Q: What does LC-ωPBE give for silicon dangling bond with two Si neighbors and one O neighbor, near the interface between Si(001) and Al2O3 (0.6 Å into the Si from interface 2, the lower (001) face of Si against Al2O3, total charge 0, reaction: Si• + HF → Si-F + H) (remark: one path at one site in one model; the released atom ends up bonded, not free; an end point may not be fully relaxed; not checked against measurements)?
A: The EFS relative to neutral DB + HF(g) is -0.74 eV.